DFT results

amorphous HfO2 with 6.7 OH per nm², reaction [C2H3O2]* + HfCp(OMe)3 → OMe* + [C2H3O2]Hf(C5H5)(OMe)2* (HfCp(OMe)3 = (cyclopentadienyl)trimethoxohafnium) at a full inhibitor layer of acetic acid (bound by AcOH + OH* → C2H3O2* + H2O; 6.7 per nm²), less one molecule per cell,, 1.19 nm² cell, gas at 10 Pa; transition-state theory on ωB97M-V//r²SCAN+rVV10 (remark: not checked against measurements; a higher saddle may lie on the way; an unconfirmed saddle; one patch of a glass that a learned potential made; with estimated vibrations); lg(r$_{net}$ / s⁻¹) per site, competing pathways excluded, T = 150 °C: -9.7; lg(r$_{net}$ / s⁻¹) per site, competing pathways excluded, T = 250 °C: -9.3; lg(r$_{net}$ / s⁻¹) per site, competing pathways excluded, T = 350 °C: -9.0
OH-terminated α-cristobalite SiO$_2$(101) (single silanols, 4.9 OH/nm²), reaction O-[C3H9Si]* + MoCl5 → O-MoCl4* + [C3H9Si]Cl at a full inhibitor layer of (dimethylamino)trimethylsilane (bound by SiMe3(NMe2) + H* → SiC3H9* + C2H7N; 2.5 per nm²), lateral cell area 1.63 nm², under 10 Pa of gas; transition-state theory on HSE06-D3(BJ)//r²SCAN+rVV10 (remark: not checked against measurements; a higher saddle may lie on the way; with estimated vibrations); lg(r$_{net}$ / s⁻¹) per site, competing pathways excluded, T = 250 °C: -27.2; lg(r$_{net}$ / s⁻¹) per site, competing pathways excluded, T = 400 °C: -21.6; lg(r$_{net}$ / s⁻¹) per site, competing pathways excluded, T = 550 °C: -18.0